Computed values

Crystal	Symmetry	Case	Theory	Remark	Result
WAg	Cmme	(010) surface, 8.9 Å film	DFT (PBEsol)	-	DOS within ~0.2 eV of EF 0.537 states/eV per atom
(110)-oriented Ag3Cu2 surface	P4mm, tetragonal	4.0 Å film	hybrid DFT (HSE06)	doubtful	work function Φ 4.42 eV
anatase TiO2	-	palladium incorporated on the titanium sublattice, 1 in 10	MACE-MPA-0 (machine-learned potential)	-	energy of substitution 8.91 eV
(11-20)-oriented SrTiF6 surface	R-3m, rhombohedral	14.3 Å film	r2SCAN+SOC	doubtful: it includes the strain energy of another functional's geometry	surface energy 0.21 J/m^2
TiSe2O6	P21/c	-	DFT (r2SCAN)	-	50th-percentile optical transition energy 6.651 eV
HfNb2WC4	Cm	-	vdW-DF2	-	DOS within ~0.4 eV of EF 0.378 states/eV per atom
ZrTiPd2Si4	Pm, monoclinic	-	DFT (r2SCAN)	-	DOS within ~0.4 eV of EF 0.414 states/eV per atom
ZrGeO4	I41/a	La substituting for Zr, 1 in 4	optB88-vdW	-	cell spin magnetic moment 0.994 μ_B; highest spin moment of any atom 0.183 μ_B
Nb3Se4	P63/m, hexagonal	rhodium incorporated on the niobium sublattice, 16.7% Rh	BEEF-vdW	-	DOS within ~0.4 eV of EF 0.512 states/eV per atom
Zr2MnRh	P4/mmm, tetragonal	-	hybrid DFT (HSE06)	-	theoretical band-gap energy 0.00 eV
Co4Pt6Ni2CuAu3	P1, triclinic	-	DFT (r2SCAN)	-	net magnetic moment μ 0.68 μ_B/atom
Sc3In2Al3N8	R3m, rhombohedral	zirconium incorporated on the scandium sublattice (site 3 of 3), 11.1% Zr	DFT (r2SCAN)	-	unit cell dimension a 3.101 Å; c 60.91 Å; average distance from the dopant site to its 6 nearest neighbors 2.211 Å; relative change in mean atomic volume 0.372 %